First-principles data

r2SCAN+rVV10 gives Ag2CdSnTe3S (space group Cm) a calculated band gap of 0.23 eV. DFT-r2SCAN predicts that VS4I (space group C2/c) has a volume of 29.8 Å³ per atom. DFT-PBEsol gives ZrCu4Ag (space group F-43m) a density of 9.20 g/cm³, an energy above competing phases of -39 meV/atom and a states at Fermi level of 0.67 per eV per atom. DFT-r2SCAN predicts that the neutral oxygen vacancy (V(O)) in 6H-perovskite LiBa3Ir2O9 has a change of the net moment by a vacancy of 0.12 μB. DFT-PBEsol predicts that L21 Fe2VAl has a volume of 11.2 Å³ per atom. r2SCAN+rVV10 gives Na2HgSiTe4 (space group I-42m) a net magnetic moment of 0.00 μB per atom. DFT-r2SCAN predicts that a (20-21)-oriented Ba3SrTa2O9 surface (space group P6_3/mmc) (remark: may be polar) has a surface energy of 1.00 J/m². r2SCAN+rVV10 predicts that Fe3CoGa (space group Cm) has a volume of 11.8 Å³ per atom.